Computed values

Task: estimate the r2SCAN+U result for Cr2O12Si5 (P-1, triclinic).
Answer: volume 15.1 Å³ per atom

Task: estimate the r2SCAN+U result for BaYGaO4 (Pnma) (no spin).
Answer: volume 13.5 Å³ per atom

Q: What does r2SCAN give for the CoCr4LiS8 (2 1 0) surface (F-43m, cubic)?
A: The surface energy is 0.80 J/m².

Q: What does r2SCAN give for C6CrGa5Nb12 (P-62m, hexagonal)?
A: The bulk modulus is 178 GPa.

Task: estimate the r2SCAN result for B2MnTa (Pnma, orthorhombic).
Answer: volume 9.7 Å³ per atom

Q: What does r2SCAN give for Pd2TiIn (Fm-3m)?
A: The density is 9.51 g/cm³, the energy above competing phases is -26 meV/atom, the cohesive energy is 4.44 eV/atom and the states at Fermi level is 0.84 per eV per atom.

Task: estimate the r2SCAN result for FeGaMg (Pnma, orthorhombic).
Answer: volume 15.4 Å³ per atom

Task: estimate the r2SCAN result for CMgMn2Sb (P4/mmm, tetragonal) (remark: not an altermagnet).
Answer: spin polarisation of a current along its best direction 0.00 %, largest altermagnetic splitting 0.00 eV and mean altermagnetic splitting 0.000 eV

Task: estimate the r2SCAN result for TiW7 (Im-3m, cubic).
Answer: net magnetic moment 0.00 μB per atom

Q: What does r2SCAN give for Cs2(O3)2(O2)Cl2 (Cmmm) (remark: the magnetic order is undecided)?
A: The net magnetic moment is 0.08 μB per atom.

Task: estimate the r2SCAN result for Na4SSe4W (P2_1, monoclinic).
Answer: computed band gap 0.61 eV

Task: estimate the r2SCAN+DMFT at 600 K with a fixed double counting result for CrMoNi6 (P4/mmm, tetragonal) (double counting: fixed, bands: r2scan, kelvin: 600).
Answer: magnetic ions' share of the states at the poorer edge of the gap by DMFT, taken as 0 if there is no gap or a wide band sets it 0.00 %